Computed values

Mn2FeCo5 [C2/m] was studied in GGA-PBE (remark: doubtful: it includes the strain energy of another functional's geometry), where its energy of mixing from MnFe3 and MnCo3 in the R-3m structure equals -11.12 meV/atom.